Simulation summary

GaFeCsF6(11-20) [P312, No. 149] (8.1 Å film) was studied in PBEsol, where its ionization energy equals 3.97 eV.